{"compound": "Ta at the fcc Cu Σ13 (431)[-111] symmetric tilt boundary", "system": "0.98 nm² per solute atom", "method": "GGA-PBEsol", "remark": "the same calculation in r2SCAN missed its lab check", "segregation energy from a substitutional site in bulk Cu (negative if bound) (most stable site) [eV]": -0.82}